{"formula": "SiO2 with ATO topology at 207 K and 6 bar", "case": "10% Kr in Ar, emptied to 0.02 bar", "xc": "VASP (PBE-D3)", "swing capacity [mmol/g]": 0.000}